DFT results

crystal & case & method & remark & ²⁷Al C$_{Q}$ [MHz] & net spin within the atom's Voronoi cell [electrons] \\
\hline
corundum (Al$_{2}$O$_{3}$) & Si-vacancy pair (SiAl–VO), charge 0, spin 1/2, about C1 symmetry, nucleus: Al with 5 O at 1.87 to 2.05 Å, 3.11 Å from the atom with the most spin & PBEsol on HSE06 geometries & this charge is never the stable one & 4.67 & 0.198 \\